{"formula": "Si(001) with an overlayer of SiO2 (model 2)", "case": "Si atom (bonded to 1 H at 1.66 Å and 3 Si at 2.36 to 2.49 Å; bonded to the added H; 0.7 Å into the Si from the interface) at interstitial H (charge +1; 0.3 Å into the Si from the interface) in a stack", "xc": "HSE", "remark": "one small model of the interface", "net charge on Si from ground-state IAO population analysis [e]": 0.13}